DFT results

Crystal; Space group; System; Functional; Result
MgCuP; P4/nmm; -; r²SCAN; maximum zone-centre vibrational frequency of the computational cell 343.9 cm^-1
calcium silicide CaSi₂; P4₃32; -; HSE; maximum zone-centre vibrational frequency of the computational cell 461.0 cm^-1
stannite Ag₂ZnSiSe₄; I4̄2m; -; HSE; maximum zone-centre vibrational frequency of the computational cell 419.9 cm^-1
LuSc₂InGaN₅; Imm2; -; HSE; maximum zone-centre vibrational frequency of the computational cell 672.1 cm^-1
CaNbNO₂; I4cm; on the lattice of SrNbNO2; GGA-PBEsol; maximum zone-centre vibrational frequency of the computational cell 888.5 cm^-1
cesium lithium chloride CsLi₃Cl₄; Cmmm; -; GGA-PBEsol; maximum zone-centre vibrational frequency of the computational cell 311.3 cm^-1
La₂Ag₄ZnIn₃ intermetallic; Amm2; -; PET-OMAD-S (machine-learned potential); maximum zone-centre vibrational frequency of the computational cell 218.7 cm^-1
Ga₂AsSb; I4̄2d; -; HSE; maximum zone-centre vibrational frequency of the computational cell 256.7 cm^-1
yttrium copper oxide YCuO₂; C2/m; -; r²SCAN; maximum zone-centre vibrational frequency of the computational cell 679.4 cm^-1
rock-salt AlSb; Fm-3m; -; PET-OMat-S (machine-learned potential); maximum zone-centre vibrational frequency of the computational cell 177.5 cm^-1
delafossite LuAgO₂; -; -; GGA-PBEsol; maximum zone-centre vibrational frequency of the computational cell 619.3 cm^-1
rock-salt YAs; Fm-3m; -; vdW-DF2; maximum zone-centre vibrational frequency of the computational cell 178.5 cm^-1
yttrium lutetium vanadium selenide YLuV₂Se₈; I4̄; -; SevenNet-l3i5 (machine-learned potential); maximum zone-centre vibrational frequency of the computational cell 329.2 cm^-1
titanium zirconium vanadium germanide Ti₄ZrV₃Ge₄; I4̄2m; -; PET-MAD-S 1.6 (machine-learned potential); "maximum zone-centre vibrational frequency of the computational cell 340.1 cm^-1; ΔH_mix relative to TiVGe (P4/nmm) and TiZrGe (P4/nmm) 39.97 meV/atom"
Cd7S4Te3; Imm2; -; GGA-PBEsol; maximum zone-centre vibrational frequency of the computational cell 281.5 cm^-1
spinel Hf₃N₄; -; -; GGA-PBEsol; maximum zone-centre vibrational frequency of the computational cell 805.3 cm^-1